First-principles data

1. bare W(110) slab, surface W atom (bonded to 10 W, and to W of the adsorbate; level with the adsorbate-free surface's top heavy atom; one of 2 alike) beside the adsorbed product of the step WF4* → WF3* + F* (earlier: WF6 dissociates at its bond to F, then the fragment gives F to the face), at a coverage of 0.88/nm²: PBEsol ΔSCF on r²SCAN+rVV10 geometries (remark: its lab check passed, but had no case like this; the product may have lower forms) W 4f7/2 core-level binding energy relative to EF (calibrated against one experimental peak) 31.01 eV, W 4f7/2 binding energy shift relative to the substrate peak -0.38 eV